Computed values

GGA-PBEsol predicts that Cu at the Σ3 (112)[1-10] symmetric tilt grain boundary in bcc W (one solute atom per 0.74 nm²) (remark: the same calculation in r2SCAN missed its lab check) has an E_seg at the most favorable segregation site, relative to a substitutional site in bulk W (negative if bound) of -0.38 eV.